When trigonal Bi1 Sn4 Te7 [P-3m1, No. 164] is calculated with r2SCAN+rVV10, the Vzz(Bi) is 6.54 ×10²¹ V/m², the bismuth electric field gradient (EFG) asymmetry parameter is 0.00, the magnitude of CQ(Bi) is 66.8 MHz and the Bi NQR frequency ν_NQR (highest line) is 11.1 MHz.
When monoclinic Co1 Fe7 [P2/m, No. 10] is calculated with r2SCAN, the Vzz(Co) is 2.27 ×10²¹ V/m², the cobalt electric field gradient (EFG) asymmetry parameter is 0.32, the magnitude of CQ(Co) is 23.1 MHz and the Co NQR frequency ν_NQR (highest line) is 4.89 MHz.
We ran r2SCAN on orthorhombic Au2 Zn1 [Immm, No. 71] and found that its Vzz(Zn) is 1.45 ×10²¹ V/m², its zinc electric field gradient (EFG) asymmetry parameter is 0.50, its magnitude of CQ(Zn) is 4.28 MHz and its Zn NQR frequency ν_NQR (highest line) is 1.23 MHz.
We ran r2SCAN+U on La2FePdO6 [C2/m] and found that its Vzz(La) is -12.7 ×10²¹ V/m², its lanthanum electric field gradient (EFG) asymmetry parameter is 0.82, its magnitude of CQ(La) is 63.0 MHz, its La NQR frequency ν_NQR (highest line) is 12.5 MHz, its Vzz(Fe) is -3.62 ×10²¹ V/m² and its iron electric field gradient (EFG) asymmetry parameter is 0.43.